Simulation summary

[r2SCAN+rVV10] GaSbSn4 (space group P6_3mc), (10-12) facet: surface energy = 0.8 J/m²
[DFT-r2SCAN] Be3S5Si (space group P6_3mc), (0001) facet (remark: may be polar): surface energy = 0.3 J/m²
[DFT-r2SCAN] K8O9Pb2 (space group P1), (011) facet: surface energy = 0.4 J/m²
[DFT-r2SCAN] AlCo3NiSi3 (space group Pm), (010) facet: surface energy = 2.1 J/m²
[DFT-r2SCAN] Mn3Pd (space group P-4m2), (212) facet: surface energy = 1.8 J/m²
[DFT-r2SCAN] Fe4PdRh3 (space group P4/mmm), (104) facet: surface energy = 1.9 J/m²
[r2SCAN+rVV10] FrMoO3F (space group P4bm), (001) surface (remark: may be polar): surface energy = 1.3 J/m²
[DFT-PBEsol] kappa-AlCFe3 (space group Pm-3m), (110) facet: surface energy = 2.8 J/m²
[DFT-r2SCAN] Be3CuTi2 (space group P6_3/mmc), (20-21) facet: surface energy = 2.3 J/m²
[r2SCAN+rVV10] InSbSn2 (space group Pmmn), (101) facet: surface energy = 0.7 J/m²
[r2SCAN+D4] As2Te3 (space group Ia-3), (321) facet: surface energy = 0.3 J/m²
[DFT-r2SCAN] Ge2O6Pb (space group P-31m), (11-21) facet: surface energy = 1.4 J/m²